Computed values

a BaTiTeO₆(111) slab (Pmc2₁) was studied in r2SCAN+rVV10, where its surface energy γ equals 1.3 J/m².
Within r2SCAN, the (10-14) surface of WB2 (R-3m) is found to have a surface energy γ of 2.2 J/m².
Within r2SCAN, a boron fluoride oxide(012) slab (Pnma) is found to have a surface energy γ of 0.1 J/m².
Within r2SCAN, a Lu₃YC₃(12-32) slab (R3c) (remark: may be polar) is found to have a surface energy γ of 1.7 J/m².
Within r2SCAN+rVV10, a tin(II) oxide(11-22) slab (P31c) is found to have a surface energy γ of 0.5 J/m².
The (041) surface of Sc3Ir (Cmcm) was studied in r2SCAN+rVV10, where its surface energy γ equals 1.4 J/m².
Within r2SCAN, the (010) surface of MgNb2O4 (Pnnm) is found to have a surface energy γ of 1.5 J/m².
The (010) surface of Mg2PbN (Cmcm) was studied in r2SCAN, where its surface energy γ equals 0.4 J/m².
The (021) surface of CoFe2S3 (Imm2) was studied in r2SCAN (remark: may be polar), where its surface energy γ equals 0.6 J/m².
Within r2SCAN, a Ni₃Rh₈(401) slab (C2/m) is found to have a surface energy γ of 2.5 J/m².
a Ba₂NiTeO₆(111) slab (Fm-3m) was studied in r2SCAN+U (remark: may be polar), where its surface energy γ equals 1.6 J/m².
Within r2SCAN, an Au₃Hg(012) slab (Pmma) is found to have a surface energy γ of 0.6 J/m².
a Ti₂SnO₆(310) slab (Pbcn) was studied in r2SCAN, where its surface energy γ equals 1.2 J/m².
a WRuB₄(21-30) slab (P-6m2) was studied in r2SCAN, where its surface energy γ equals 3.1 J/m².
a Ni₁₂B₃P(120) slab (Pm) (non-spin-polarized) was studied in PBEsol, where its surface energy γ equals 2.6 J/m².
Within r2SCAN, a CaZnTaN₃(100) slab (Cc) is found to have a surface energy γ of 1.0 J/m².
Within r2SCAN, the (20-21) surface of Hf4InGaC2 (P-6m2) is found to have a surface energy γ of 2.0 J/m².
Within r2SCAN, an In₃Te₂S(011) slab (Imm2) is found to have a surface energy γ of 0.2 J/m².
Within r2SCAN, a CaAlTiN₃(152) slab (Cmcm) (remark: perhaps lowered by a distortion) is found to have a surface energy γ of 0.9 J/m².
Within r2SCAN+rVV10, a β-sulfuric anhydride(100) slab is found to have a surface energy γ of 0.1 J/m².
Within r2SCAN+rVV10, the (201) surface of Sc4Se3S2 (C2/m) is found to have a surface energy γ of 0.6 J/m².
Within r2SCAN, a SrHg₃Ti₄O₁₂(10-10) slab (R-3) (remark: may be polar) is found to have a surface energy γ of 1.3 J/m².
Within r2SCAN+rVV10, a MgCdSn₂P₄(211) slab (I-4) is found to have a surface energy γ of 0.9 J/m².
a Hf₃MoAl₂(10-11) slab (P-3m1) was studied in r2SCAN, where its surface energy γ equals 2.4 J/m².
The (013) surface of RbWSbO6 (Ima2) was studied in r2SCAN (remark: may be polar), where its surface energy γ equals 1.0 J/m².
a TlIn₅P₆(10-10) slab (P31m) was studied in r2SCAN+rVV10, where its surface energy γ equals 0.7 J/m².
Within r2SCAN, a Tl₂MgNiAl₁₀F₃₆(012) slab (P-1) (remark: may be polar) is found to have a surface energy γ of 0.9 J/m².
Within r2SCAN, a LaMgPt(11-21) slab (P-62m) is found to have a surface energy γ of 1.0 J/m².
Within r2SCAN, the (331) surface of LiAgSb (F-43m) is found to have a surface energy γ of 0.6 J/m².
The (001) face of Na₉Sr(CN₂)₅(N₃) (P4/mmm) was studied in r2SCAN (remark: may be polar), where its surface energy γ equals 0.6 J/m².
The (001) surface of Bi2O3 (C2/c) was studied in r2SCAN+rVV10, where its surface energy γ equals 0.3 J/m².
an InSnS₂(110) slab (P4/mmm) was studied in r2SCAN+rVV10, where its surface energy γ equals 0.3 J/m².